| crystal | symmetry | method | result |
|---|---|---|---|
| beta-MoSi₂ | P6₂22 | M06-SX | theoretical Eg 0.75 eV |
| GdO2 | P42/mnm | PBEsol+SOC | theoretical Eg 0.00 eV |
| Co6NiTa2Sn2 | P3m1 | DFT-HSE06 | cell volume per atom 13.4 A^3/atom |
| Ru3Cu2Co2 | C2/m | MS1 | density of states N(E) averaged over approximately EF ± 0.2 eV 0.934 states/eV per atom; spin polarization near EF -13.43 %; largest local spin magnetic moment μ_spin 1.728 Bohr magnetons |